(0001)-oriented wurtzite Al0.67Sc0.33N between shorted (111)-oriented iridium electrodes, 8 cation planes thick, ordered alloy with zigzag chains of the rarer cation, fcc Ir strained to fit the film, abrupt single-domain model, polarized from bottom to top, with one N moved from the film's outermost layer into the electrode at the top interface, one per 55 Å², neutral cell by r²SCAN+rVV10 (remark: not checked against measurements) => relaxed d_min(vac–Sc) 2.22 Å, relaxed d_min(vac–Ir) 2.09 Å, relaxed d_min(vac–Al) 2.02 Å, nearest Ir distance from the moved N, relaxed geometry 1.97 Å
wurtzite AlN co-doped with Sr (12.5% of cation sites) and Si (12.5% of cation sites), stress-free, one Al36Sr6Si6N48 SQS, homogeneous ferroelectric reversal along the path through the layered-hexagonal nonpolar reference by HSE06 on r²SCAN+rVV10 geometries => calculated band gap Eg (at the transition state) 3.19 eV
MgO (Fm-3m), Sc on Mg's site next to Ti on Mg's site, in its lowest form at each charge by DFT-r2SCAN (remark: the pair may not be bound; the supercell may bias an open shell's anisotropy; not checked against measurements) => lowest (most negative or least positive) strain derivative of the formation energy among defect orientations, (001) biaxial tension, charge state +2, Fermi level at the valence band maximum -137 meV/%, maximum dE_f/dε over defect orientations for biaxial tensile strain in the (001) plane, q = +2, EF at the VBM -109 meV/%, rate of change of the formation energy with uniaxial-stress tensile strain along [110], q = +2, Fermi energy at the valence band edge, lowest value over orientations -71 meV/%, max. dE_f/dε over orientations (uniaxial stress ∥ [110], tensile ε > 0, q = +2, EF = E_VBM) -52 meV/%
the first transition state in the aqueous cleavage of the Si-Cl bond of Si(SiH3)3-Cl (a cluster model of silicon after a halogen's etch) by HF, 3 further explicit waters, etchant at 1 mol/L, associative path; at this point: Si-F forms and H transfer by ωB97M-V/SMD//B3LYP-D4 => Wiberg bond index (WBI) for the Si-Cl bond to the departing group 0.70, central Si atomic charge (IAO) 0.26 e, IAO charge on the leaving Cl -0.46 e, Wiberg bond index of the forming Si–F bond 0.10
amorphous indium zinc oxide with an atomic In:Zn ratio of 1:1, O atom (bonded to 3 In and 1 Zn; 2.93 Å from the defect) at an O vacancy with one H 2.3 Å away (charge -1; as H on metal; the missing O was bonded to 1 In and 3 Zn; the metals nearest to the vacant site are In at 1.5 Å, Zn at 1.7 Å, Zn at 1.9 Å, Zn at 2.4 Å and Zn at 3.4 Å) by HSE06 on r²SCAN geometries (remark: such values missed their lab check; a learned potential made the glass; it may ionize in a larger cell; metals trap two of the electrons, and in HSE06 such forms are almost never as stable as charge +1) => C_Q(¹⁷O) 3.14 MHz
aminated monoclinic HfO2(001) with surface densities of 3.8 bridging NH2/nm² and 3.8 bridging OH/nm², band of the twist of NH2 bonded to two Hf (one mode per cell) at the reacting site after the step N-H* + MoO2Cl2 → N-MoO2Cl* + HCl, 1.1 nm² supercell by rev-vdW-DF2 (remark: not checked against measurements; the product may have lower forms) => absolute IR intensity A per cell (E-field perpendicular to the surface) 0.1 km/mol
InSb (F-43m), in shear on (111) along [11-2], other stresses relaxed by DFT-r2SCAN => elastic strain energy per atom at a shear strain of 1.4% 0.4 meV atom⁻¹, elastic strain energy per atom at a shear strain of 3.5% 2.3 meV atom⁻¹, elastic strain energy per atom at a shear strain of 7% 9.1 meV atom⁻¹, elastic strain energy per atom at a shear strain of 10.5% 19.7 meV atom⁻¹, elastic strain energy per atom at a shear strain of 14% 33.5 meV atom⁻¹, elastic strain energy per atom at a shear strain of 17.5% 50.2 meV atom⁻¹
alpha-quartz SiO2 (P3221), Hf on Si's site next to interstitial Na, net spin 0 μB at charge +1 and 1 μB at charge 0 by DFT-HSE06 (remark: one charge is never the lowest (negative U); such values missed their lab check) => Franck–Condon relaxation energy in charge state +1 after a vertical transition from charge state 0 1.61 eV, electron–phonon coupling strength (Huang–Rhys factor) in charge state +1, from the geometry of charge state 0 58, ħΩ (charge +1, +1/0 configuration coordinate) 23 meV, ħΩ (charge 0, +1/0 configuration coordinate) 26 meV, FWHM at 0 K of the luminescence from hole capture by a centre of charge 0 0.62 eV